Calculated properties

When an O atom (bonded to 2 Ga and 1 Zn; 3.94 Å from the defect) at interstitial H (charge +1; as a hydroxyl; nearest metals Ga at 2.3 Å, Ga at 2.6 Å, In at 2.7 Å, Ga at 2.9 Å and Ga at 3.1 Å) in InGaZnO4 in a low-density amorphous state at 4.75 g/cm³ is calculated with HSE06 on r2SCAN geometries (remark: such values missed their lab check; a learned potential made the glass; includes a lasting rearrangement of the glass), the ¹⁷O quadrupole coupling C_Q (eQV_zz/h) is 4.95 MHz.